DFT results

## RuCp2 adsorbed on Ru(0001) precovered with 10.1 O per nm², 1.59 nm² cell
rev-vdW-DF2 results
sum of net atomic Bader charges over the adsorbate: 0.35 e